DFT results

compound; system; method; remark; (-1/0) CTL below the CBM [eV]; (-1/0) CTL above the VBM [eV]
nitrogen-on-oxygen substitutional defect in InGaZnO4 (amorphous, low density, 5.24 g/cm³); at an O site with original Ga–O bonds of 1.86 and 1.90 Å and Zn–O bonds of 2.03 and 2.27 Å; HSE06; "a learned potential made the glass; not checked against measurements, and a related check on crystals missed; a single hole may be bound too weakly; one site in one model"; 1.34; 1.13